Calculated properties

α-cristobalite SiO2 (101) with silanol number α_OH = 4.9 nm⁻² (single silanols), surface O atom (bonded to H and Si, and to Ga of the adsorbate; 0.1 Å above the adsorbate-free surface's top heavy atom) beside intact adsorbed GaMe2(OiPr), surface coverage 0.61 nm⁻² by HSE06 ΔSCF on r²SCAN+rVV10 geometries (remark: its lab check passed, but had no case like this) → core-level O 1s binding energy (from the vacuum level of the adsorbate-free surface, calibrated to one measured line) 539.43 eV, core-level O 1s binding-energy shift (relative to the substrate's own line) 1.48 eV
hydroxylated (-111) surface of monoclinic HfO2 with 2.3 terminal and 2.3 bridging OH groups per nm², surface O atom (bonded to 2 Hf, and to Zn of the adsorbate; 0.6 Å below the adsorbate-free surface's top heavy atom) beside the adsorbed product of the step O-H* + O-ZnEt* → (O)2Zn* + C2H6 (earlier: ZnEt2 binds at O-H and loses Et as C2H6), surface coverage 0.76 nm⁻² by HSE06 ΔSCF on r²SCAN+rVV10 geometries (remark: its lab check passed, but had no case like this; the product may have lower forms) → core-level O 1s binding energy (from the vacuum level of the adsorbate-free surface, calibrated to one measured line) 535.66 eV, core-level O 1s binding-energy shift (relative to the substrate's own line) 0.46 eV